DFT results

We ran SCAN on MgLaYAl (space group F-43m) and found that its mean density of states in a window of roughly ±0.2 eV centred on E_F is 0.605 states/eV per atom and its average Fermi velocity is 3.182 10⁵ m/s.